{"compound": "HfTiGeSi3 (100) surface", "space_group": "C2, No. 5", "system": "t_film = 6.4 Å", "method": "GGA-PBEsol", "E_vac − EF [eV]": 4.2}
{"compound": "HfTiGe2Si2 (110) surface", "space_group": "F222, No. 22", "system": "t_film = 6.4 Å", "method": "GGA-PBEsol", "E_vac − EF [eV]": 4.6}
{"compound": "Nb2V2CN3 (100) surface", "space_group": "Imm2, No. 44", "system": "t_film = 4.3 Å", "method": "GGA-PBEsol", "E_vac − EF [eV]": 4.0}
{"compound": "CoAl", "system": "thin (110)-oriented layer, ~8 Å thick, outermost Al replaced by Ge", "method": "GGA-PBE", "E_vac − EF [eV]": 4.5}
{"compound": "alpha-Sc (10-10) surface", "system": "t_film = 14.4 Å", "method": "GGA-PBEsol", "E_vac − EF [eV]": 3.6, "lab value": "Sc (hcp, P63/mmc): work function 3.5 eV"}
{"compound": "Ru", "system": "thin (111)-oriented layer, ~11 Å thick, outermost Ru replaced by Ir", "method": "r²SCAN", "E_vac − EF [eV]": 5.3}
{"compound": "Tl (0001) surface", "space_group": "P6_3/mmc, No. 194", "system": "t_film = 8.3 Å", "method": "GGA-PBEsol", "E_vac − EF [eV]": 3.7, "lab value": "Tl (α, P63/mmc): work function 3.81 eV (polycrystal, 298 K, photoemission)"}
{"compound": "Na2CdPb (110) surface", "space_group": "F-43m, No. 216", "system": "t_film = 8.0 Å", "method": "DFT-LDA", "E_vac − EF [eV]": 2.8}